DFT results

compound & case & functional & remark & result \\
\hline
As in place of one Ti atom 1.1 Å below the Si/Ti-terminated Ti5Si3(0001) surface & As relaxes off the site & RPBE on rescaled rev-vdW-DF2 geometries & the same calculation in rev-vdW-DF2 missed its lab check on pure metals & substitution energy (As taken from gaseous AsH3 minus 3/2 H2, Ti returned to solid Ti) 1.18 eV; segregation energy (from the like site 3.8 Å deep, negative if this site is favored) -0.80 eV \\
Si/Ti-terminated (210) face of TiSi with one silver atom substituted at a top-layer silicon site & axes b < c < a & BEEF-vdW on rescaled rev-vdW-DF2 geometries & the same calculation in rev-vdW-DF2 missed its lab check on pure metals & substitution energy (Ag taken from solid Ag, Si returned to solid Si) 2.04 eV; segregation energy (from the like site 5.0 Å deep, negative if this site is favored) -0.69 eV \\
Ge_Zr in a-Cu$_{50}$Zr$_{50}$ & mean over sites & DFT (r2SCAN) & not checked against measurements; a learned potential made the glass; only 1 site gave a value & substitution energy (against bulk Ge and bulk Zr) -0.23 eV \\
Ga_Ta in a-Ta$_{75}$Si$_{25}$ & mean over sites & RPBE on r²SCAN geometries & not checked against measurements; a learned potential made the glass & substitution energy (against bulk Ga and bulk Ta) 0.27 eV \\
I substituting for one Ti atom 4.2 Å below the (100) surface of TiN & - & BEEF-vdW on rescaled rev-vdW-DF2 geometries & the same calculation in rev-vdW-DF2 missed its lab check on pure metals & substitution energy (I taken from gaseous HI minus ½ H2, Ti returned to solid Ti) 11.30 eV \\
Nb in place of one Ni atom 1.7 Å below the ferromagnetic Ni(100) surface & - & RPBE on rescaled rev-vdW-DF2 geometries & the same calculation in rev-vdW-DF2 missed its lab check on pure metals & substitution energy (Nb taken from solid Nb, Ni returned to ferromagnetic solid Ni) -0.92 eV; segregation energy (from the like site 5.2 Å deep, negative if this site is favored) -0.22 eV \\
Si_Ni in a-Ni$_{60}$Nb$_{40}$ & mean over sites & PBEsol on r²SCAN geometries & not checked against measurements; a learned potential made the glass; only 2 sites gave a value & substitution energy (against bulk Si and bulk Ni) -1.01 eV \\
Bi on Ru's site in amorphous Ru72B28 & mean over sites & RPBE on r²SCAN geometries & not checked against measurements; a learned potential made the glass & substitution energy (against bulk Bi and bulk Ru) 2.10 eV \\
Hf in place of one Mo atom 4.6 Å below the Mo(100) surface & - & BEEF-vdW on rescaled rev-vdW-DF2 geometries & the same calculation in rev-vdW-DF2 missed its lab check on pure metals & substitution energy (Hf taken from solid Hf, Mo returned to solid Mo) -0.06 eV \\
substitutional Ir on one Si site 4.1 Å below the Si-terminated NbSi$_2$(10$\bar{1}$2) surface & - & RPBE on rescaled rev-vdW-DF2 geometries & the same calculation in rev-vdW-DF2 missed its lab check on pure metals & substitution energy (Ir taken from solid Ir, Si returned to solid Si) 1.37 eV \\
Ga_W in a-Ru$_{46}$W$_{28}$N$_{26}$ & mean over sites & PBEsol on r²SCAN geometries & not checked against measurements; a learned potential made the glass; only 2 sites gave a value & substitution energy (against bulk Ga and bulk W) 0.88 eV \\
substitutional B on one Al site 2.9 Å below the Al-terminated NiAl(100) surface & - & RPBE on rescaled rev-vdW-DF2 geometries & the same calculation in rev-vdW-DF2 missed its lab check on pure metals; the clean slab may be magnetic & substitution energy (B taken from gaseous BH3 minus 3/2 H2, Al returned to solid Al) 1.16 eV \\